compound & symmetry & case & theory & remark & magnetic moment per atom [μB per atom] \\
\hline
MgMnF$_{6}$ & P312, no. 149 & - & mTASK & - & 0.38 \\
Hf3Co8Au & R3m & - & r²SCAN & - & 0.83 \\
CoNi$_{2}$Pd & P4/mmm, no. 123 & +2% biaxial strain in the (001) plane & BEEF-vdW & - & 0.84 \\
PbNi2F6 & P-31m & - & AM05 & - & 0.44 \\
H2V2O5 & C2/m & - & OFR2 & - & 0.22 \\
HfZr$_{2}$CrC$_{4}$ & P1, no. 1 & P1 order & r²SCAN & - & 0.25 \\
Au$_{2}$CoGeS$_{4}$ & Pmn2$_{1}$, no. 31 & spins ferromagnetic & PBEsol & - & 0.21 \\
WMn2B4 & Immm & +1.5% biaxial strain in the (010) plane & PBEsol & - & 0.49 \\
Sc$_{3}$CoRh$_{2}$Pt$_{6}$ & C2/m, no. 12 & -3.6% biaxial strain in the (001) plane, other dimensions held & HSE06 & - & 0.26 \\
Gd$_{6}$CoTe$_{2}$ & P$\bar{6}$2m, no. 189 & -3% uniaxial strain along [0001], other dimensions held & HSE06 & doubtful & 5.16 \\
CuZnSi$_{2}$O$_{6}$ & P3m1, no. 156 & - & PBEsol+SOC & - & 0.10 \\
TaMn$_{2}$Ga & P4/mmm, no. 123 & +3.6% biaxial strain in the (001) plane, other dimensions held & PBEsol & - & 0.54 \\
RhFeBi$_{2}$O$_{8}$ & Cmmm, no. 65 & - & OFR2 & - & 0.40 \\
Mn4NiC2As & P-6m2 & +1.6% biaxial strain in the (11-20) plane, other dimensions held & r²SCAN & - & 1.46 \\
FeIr$_{2}$ & P$\bar{3}$m1, no. 164 & spins up-up-down & LDA & - & 0.14 \\
MoPd$_{2}$Ag & P4/mmm, no. 123 & at 16 GPa & PBEsol & - & 0.67 \\